First-principles data

compound, case, method, remark, result
the reaction cyclo[C(C(C)(CH2))CCHC(CH3)(O)CHCH]* → cyclo[C(C(C)(CH2))CCC(CH3)(O)CHCH]* + H* on Ru(10-11), -, r2SCAN+rVV10//rev-vdW-DF2, not checked against measurements, reaction energy at infinite separation of the adsorbed species -0.16 eV
bare (110) face of molybdenum, "reaction CHO2* → H* + CO2 at a full inhibitor layer of HCOOH (bound by HCOOH → CHO2* + ½ H2; 7.2 per nm²), 1.54 nm² cell", rev-vdW-DF2//r2SCAN+rVV10, r2SCAN+rVV10 missed its lab check on layers' densities and losses, ΔE_rxn to the adsorbed products 0.73 eV; reaction energy with products at infinite separation 1.82 eV; product desorption energy 1.09 eV